Simulation summary

transition-state theory on HSE06-D3(BJ)//r2SCAN+rVV10 run on β-Si3N4(0001) terminated with 6.0 Cl/nm² and 6.0 NH/nm², reaction aniline → NHPh* + H* (by N-H scission, opening one of the surface's Si-N bonds), lateral cell area 1.50 nm², under 10 Pa of gas (remark: r2SCAN+rVV10 missed its lab check on sticking probabilities; a higher saddle may lie on the way; with estimated vibrations) finished: base-10 logarithm of the unimolecular rate constant from the adsorbed state in s⁻¹ at 250 °C = -15.9
transition-state theory on optB88-vdW//r2SCAN+rVV10 run on non-crystalline SiO2 with 4.1 surface OH groups per square nanometer, reaction O-[C3H9Si]* + HfCp(NMe2)3 → O-Hf(C5H5)(NMe2)2* + [C3H9Si]NMe2 (HfCp(NMe2)3 = (cyclopentadienyl)tris(dimethylamido)hafnium) at a full inhibitor layer of (dimethylamino)trimethylsilane (bound by SiMe3(NMe2) + H* → SiC3H9* + C2H7N; 2.8 per nm²), less one molecule per cell,, lateral cell area 1.45 nm², under 10 Pa of gas (remark: not checked against measurements; one patch of a glass that a learned potential made; the slab has a lower form; with estimated vibrations) finished: base-10 logarithm of the unimolecular rate constant from the adsorbed state in s⁻¹ at 250 °C = -14.4